Calculated properties

Crystal  Symmetry  Functional  Electronic density of states N(EF) with SO coupling [per eV per atom]
AmOBr3  C2/m  r2SCAN+rVV10  0.60